* tetragonal Zr<sub>2</sub>Cu<sub>2</sub>In(101) surface in P4<sub>2</sub>/mnm: r²SCAN surface energy 1.7 J/m2